DFT results

compound  symmetry  system  method  remark  result
hydrogen-terminated silicon (111) with one hydrogen atom on every surface atom  -  band of the bend of SiH bonded to three Si (8 modes per cell) at the reacting site after the step Si-H* + Hf(NEtMe)4 → Si-Hf(NEtMe)3* + HNEtMe, 1.2 nm² surface cell  PBEsol  not checked against measurements; the product may have lower forms  IR intensity per cell from the dynamic dipole normal to the surface 0.1 km/mol
cubic diamond (carbon)  -  substitutional Cu atom, charge 0, spin 3/2, about Td symmetry, nucleus: Cu with 4 C at 1.79 Å, part of the defect and with the most spin  r2SCAN on HSE06 geometries  -  N↑ − N↓ in the atom's Voronoi cell 0.715 electrons
CuAl<sub>2</sub> (copper dialuminide)  I4/mcm  boron trapped by the copper vacancy, B with 2 Cu and 8 Al neighbors  r²SCAN  -  partial charge on boron from Bader analysis -2.13 e; Bader atomic volume of boron 18.1 Å3
beta-gallium(III) oxide  -  Pt dopant on a Ga site, at the Ga site with 6 O neighbors (average distance 2.00 Å), spin moment 0 μB in the +1 charge state and 1 μB in the 0 charge state  HISS  such values missed their lab check  vertical electron photoionization energy of the defect in charge state 0 3.06 eV
a shorted capacitor of polar (Pca21) Hf0.5Zr0.5O2 (001) between Pt(111) electrodes  -  8 cation planes thick, ordered alloy, fcc Pt strained to fit the film, abrupt single-domain model, polarization counted from cubic fluorite  r2SCAN+rVV10  this method missed its lab check; the electrode is strained by up to 5.7%; an electrode reconstructed; includes any change in the interface's bonding  Φ<sub>n</sub>(P away from electrode) − Φ<sub>n</sub>(P toward electrode) -0.12 eV; change in electron Schottky barrier height on polarization reversal, scaled to a thick film (P away from minus toward the electrode) -0.11 eV; effective charge-screening length l<sub>eff</sub> -0.009 Å
4H-silicon carbide  -  complex formed by the O interstitial and a Cl dopant on a C site, global-minimum configuration found for each charge state  HSE06  it may have changed its form; not checked against measurements  E<sub>form</sub>(ε<sub>biax</sub> = -2%) − E<sub>form</sub>(ε<sub>biax</sub> = 0), (001) plane, q = 0 817 meV; change in defect formation energy at -1% strain under uniaxial stress along [100] for charge state 0, most favorable orientation 102 meV
Ta<sub>2</sub>C (tantalum hemicarbide)  P-3m1  Cu interstitial migration  r²SCAN  not checked against measurements  migration barrier within the (001) plane 3.20 eV; E<sub>m</sub> (3D), upper bound 4.53 eV; formation energy of the highest transition state for Cu migration, referenced to bulk Cu 7.49 eV
H_i in a-In-Ga-Zn-O (In:Ga:Zn = 4:1:1)  -  Fermi energy at E<sub>C</sub>, chemical potential set by ½H<sub>2</sub>  HISS  a learned potential made the glass; not checked against measurements  formation energy standard deviation among defect sites, charge +1 0.22 eV; standard deviation σ of the site-resolved formation energies at charge -1 (hydridic H only at charge -1) 0.34 eV
rock salt Al0.75Sc0.25N with Ga on 50% of the cation sites  -  stress-free, one quasi-random Ga24Sc12Al12N48 cell  r2SCAN+rVV10  -  effective coordination number around Ga 5.9; average bond distance of Ga to its bonded neighbors 2.115 Å; effective coordination number around Sc 5.9; average bond distance of Sc to its bonded neighbors 2.181 Å; effective coordination number around Al 5.9; average bond distance of Al to its bonded neighbors 2.071 Å
gas-phase protolysis Ni(CH2CHCH2)Cp + CH3OH → Ni(CH2CHCH2)(CH3O) + CpH  -  -  transition-state theory with Eckart tunneling on PW6B95-D3(BJ)//ωB97X-D3(BJ)  the same calculation in ωB97M-V missed its lab check on rates  base-10 logarithm of the limiting high-pressure rate constant k<sub>∞</sub> in cm³ molecule⁻¹ s⁻¹ at 100 °C -27.8; base-10 logarithm of the limiting high-pressure rate constant k<sub>∞</sub> in cm³ molecule⁻¹ s⁻¹ at 200 °C -24.7; base-10 logarithm of the limiting high-pressure rate constant k<sub>∞</sub> in cm³ molecule⁻¹ s⁻¹ at 300 °C -22.9; base-10 logarithm of the limiting high-pressure rate constant k<sub>∞</sub> in cm³ molecule⁻¹ s⁻¹ at 400 °C -21.6
tetragonal PbTiO<sub>3</sub>(001) film (space group P4mm) between two short-circuited RuO<sub>2</sub>-terminated SrRuO<sub>3</sub>(001) electrodes  -  17 cation planes thick, ending in PbO, cubic perovskite SrRuO3 strained to fit the film, abrupt single-domain model, with Ba in place of all the outermost cations at its top interface, polarized away from the top interface  TASK on r2SCAN+rVV10 geometries  the same calculation in HSE06 missed its lab check; sensitive to spin; a band edge is near the Fermi level in r2SCAN+rVV10, so carriers may spill into the film  n-type SBH (polarization away from the interface) 1.90 eV; electron barrier height for polarization directed toward the interface 0.24 eV; hole Schottky barrier height with polarization pointing away from the interface 0.58 eV; depth of the valence-band maximum below the electrode Fermi level (P toward the interface) 2.23 eV
gas-phase dissociative ionization e⁻ + InH2(NMe3) → InH2 + NMe3⁺ + 2 e⁻  -  -  CCSD(T)//ωB97X-D3(BJ)  not checked against measurements  thermochemical threshold at 0 K 8.66 eV
gas-phase dissociative ionization e⁻ + pyrrole → C4H4N⁺ (SMILES C1=C[N]C=C1) + H + 2 e⁻  -  -  CCSD(T)//ωB97X-D3(BJ)  a ground state's spin is unsure  thermochemical threshold at 0 K 13.09 eV
fcc Ir(111)/B (12.1 atoms/nm²)/fcc Ir(111) interface  -  stack order from bottom to top, close-packed directions parallel, twin-related electrodes  r²SCAN  an idealized interface  mean net Bader charge on interlayer B 0.40 e; shortest boron-iridium distance 2.13 Å
polar dissociation of an isolated RuH<sub>2</sub>Cl<sub>2</sub> molecule by electron impact to isomerized RuH<sub>2</sub>Cl⁺ and Cl⁻  -  -  ωB97M-V//ωB97X-D3(BJ)  not checked against measurements; a ground state's spin is unsure  thermochemical threshold at 0 K 8.27 eV
bare (-111) surface of monoclinic HfO<sub>2</sub>  -  C atom (in C3H9Si; bonded to 3 H and Si; one of 3 alike) of the adsorbed product of the step SiMe3(NMe2) → SiMe3* + NMe2*, surface concentration Γ = 0.76 nm⁻²  r2SCAN ΔSCF on r2SCAN+rVV10 geometries  its lab check passed, but had no case like this; the product may have lower forms  BE(C 1s) relative to E<sub>vac</sub> of the surface prior to adsorption (single-line experimental calibration) 289.48 eV
c-boron nitride  -  missing B atom, charge -1, spin 1, about Cs symmetry, nucleus: B with 4 N at 1.52 to 1.59 Å, 1.52 Å from the atom with the most spin, mean of 4 alike  HSE06  in a test radical the isotropic part was over 25% off the all-electron value  principal ¹¹B hyperfine coupling constant of smallest magnitude -5.60 MHz; principal ¹¹B hyperfine coupling constant with the second-largest absolute value -9.66 MHz; principal ¹¹B hyperfine coupling constant with the largest absolute value -10.4 MHz; core polarisation term of the ¹¹B isotropic HFCC 0.87 MHz
elementary step CH<sub>2</sub>NC* → CH<sub>2</sub>* + CN* on Si-terminated RhSi(011) in the MnP structure (b < a < c setting)  -  -  RPBE//rev-vdW-DF2  -  barrier height from the adsorbed reactant to the transition state 1.31 eV
F adatom on clean Rh(111)  -  at an adsorbate coverage of 1.01 per square nanometre  vdW-DF2  -  shortest F(adsorbate)-Rh(surface) bond length 2.28 Å
rupture of the Si–O linkage in an anionic cluster model of borosilicate glass, SiF<sub>3</sub>-OB(OH)<sub>3</sub>⁻, by HF with water as solvent  -  associative pathway, 3 additional explicit waters, etchant concentration 1 mol/L  ωB97M-V/SMD//B3LYP-D4  this method missed its lab check  E<sub>el</sub>(INT3, adduct) − E<sub>el</sub>(separated reactants) -100.3 kJ mol⁻¹; E<sub>el</sub>(TS4, H transfer) − E<sub>el</sub>(separated reactants) -86.6 kJ mol⁻¹; electronic energy of the adduct formed as the fourth intermediate, taking the reactants at infinite separation as zero -92.2 kJ mol⁻¹; electronic energy of TS5 (Si–O bond cleavage) relative to the separated reactants -75.2 kJ mol⁻¹; electronic energy of the post-reactive complex measured from the reactants at infinite separation -84.5 kJ mol⁻¹
amorphous phase of In-Ga-Zn-O with 1:2:1 cation stoichiometry  -  O atom (bonded to 2 In, 1 Ga and 1 Zn; 3.10 Å from the defect) at an O vacancy holding two H (charge 0; as two H on metals; the missing O was bonded to 3 In; nearest metals In at 2.1 Å, In at 2.1 Å, In at 2.1 Å, Ga at 3.2 Å and Zn at 3.7 Å)  HSE06 on r2SCAN geometries  such values missed their lab check; a learned potential made the glass  ¹⁷O quadrupolar coupling constant C_Q 2.04 MHz
wurtzite GaN with Sc on 50% of the cation sites, with the dopants filling adjacent basal planes in turn  -  stress-free, Ga24Sc24N48 cell  r²SCAN  -  lattice constant a 3.342 Å; cell parameter c 5.323 Å
amorphous carbon-doped silicon oxide (SiCOH) with a methyl/Si molar ratio of unity (represented by Si<sub>22</sub>C<sub>22</sub>O<sub>33</sub>H<sub>66</sub>)  -  reaction Si-CH3 + HF → Si-F + CH4 of one molecule with one Si-CH3 bond, one representative site, d(Si–C) = 1.84 Å, attacked Si bound to 3 O + 1 C, leaving C to 3 H + 1 Si, ∠Si–C–X = 109°, 111°, 113°  r2SCAN+rVV10  this method missed its lab check on reaction energies; the glass is a bond-switching model  reaction energy ΔE (from the isolated molecule and bare glass, byproduct released as gas, negative if favorable) -1.59 eV
clean Ru(0001)  -  reaction HfCpCl3 → Hf(C5H5)Cl2* + Cl* (HfCpCl3 = trichloro(cyclopentadienyl)hafnium) at a full inhibitor layer of acetylacetone (enol) (bound by Hacac → C5H7O2* + ½ H2; 2.5 per nm²), cell footprint 1.57 nm², gas pressure set to 10 Pa  transition-state theory on rev-vdW-DF2//r2SCAN+rVV10  not checked against measurements; from a constrained structure, not a true saddle; the inhibitors move aside, over an unknown barrier; the top may be a constrained point on the way into the layer; with estimated vibrations  log10 of the rate constant from the adsorbed state in s⁻¹ at 250 °C 1.9